Simulation summary

optB88-vdW//rev-vdW-DF2 run on reaction Al(CH3CH(CH2)CH3)2(MeCp)* → Al(CH3CH(CH2)CH3)2* + (MeCp)* on Al-terminated D023-ZrAl3(110) (remark: this method puts whole depositions too far uphill) finished: reaction energy (each species adsorbed separately) = -0.67 eV
r²SCAN+rVV10//rev-vdW-DF2 run on CCHCHC* → 2 CHC* on Al/Ru-terminated RuAl(110) (remark: not checked against measurements; the slab's lower magnetic state isn't used) finished: reaction energy (each species adsorbed separately) = 0.19 eV